First-principles data

| Formula | Symmetry | System | Method | Remark | Relative energy of the site in a cubic-stacked layer 0.3 Å from the fault centre towards the anion-terminated face [eV] | Site energy at 2.2 Å from the fault center toward the cation face (cubic stacking) [eV] |
|---|---|---|---|---|---|---|
| SiC | P6_3mc | substitutional O on the C site at the (4,1) stacking fault on the (0001) plane, polytype: 4H, Zhdanov order: towards the Si face, charge: 0, reference: same defect at the cubic site in bulk | PBEsol on rescaled r2SCAN geometries (VASP) | not checked against measurements; a lower structure may be missing | -0.490 | -0.302 |